Task: estimate the PBEsol result for Ag4AuPdLa2 (No. 1).
Answer: mean atomic volume 20.6 Å³ per atom

Q: What does r2SCAN give for HfGeSi2O8 (No. 143) (biaxially strained by +0.8% in the (0001) plane)?
A: The mean atomic volume is 18.9 Å³ per atom.